First-principles data

* α-cristobalite SiO2(101) slab with 4.9 single Si–OH groups per square nanometer of surface, reaction O-H* + SiHMe3 → O-SiMe3* + H2 (first ligand exchange), 1.63 nm² supercell: transition-state theory on rev-vdW-DF2//r²SCAN+rVV10 (remark: r2SCAN+rVV10 missed its lab check on barriers) log10 of the rate of crossing the barrier in s⁻¹ (from the gas at 1 Torr, per free site, 100 °C) -13.9, log10 of the rate of crossing the barrier in s⁻¹ (from the gas at 1 Torr, per free site, 200 °C) -10.7, log10 of the rate of crossing the barrier in s⁻¹ (from the gas at 1 Torr, per free site, 300 °C) -8.6, log10 of the rate of crossing the barrier in s⁻¹ (from the gas at 1 Torr, per free site, 400 °C) -7.1, log10 of the rate constant of crossing the barrier in s⁻¹ (from the adsorbed state, 100 °C) -7.7, log10 of the rate constant of crossing the barrier in s⁻¹ (from the adsorbed state, 200 °C) -3.6